Calculated properties

Al$_2$GeO$_5$ (Cmcm, #63)
functional: r2SCAN
mean electron mass: 0.46 electron masses

MnMoP2 (P63/mmc), (11-20) surface, 4.8 Å film
functional: HSE12
remark: doubtful: it includes the strain energy of another functional's geometry
surface energy: 1.83 J/m²

Zn$_{11}$Ba$_3$ (Immm, #71)
functional: HSE06
energy of formation: -0.14 eV per atom

(11$\bar{2}$0) In$_2$Cu$_2$AgNi surface (P3m1, #156), 4.4 Å thick layer
functional: HSE06
calculated band gap: 0.00 eV

(110) Rh$_4$Mo surface (I4/m, #87), 4.3 Å thick layer
functional: PBEsol
surface energy: 3.06 J/m²

LaCu2O4 (I41/a)
functional: MACE-MPA-0 (machine-learned potential)
bulk modulus: 136 GPa

H$_4$CoO$_2$Br$_2$ (C2/m, #12), S incorporated on the Br sublattice, 1-in-6 replacement
functional: LDA+U
net spin moment of the cell: 8 μB
largest spin moment on one atom: 2.560 μB

Sc8Se7N (I4/mmm), far pair
functional: MS1
density of states within about 0.4 eV of the Fermi level: 0.521 states/eV per atom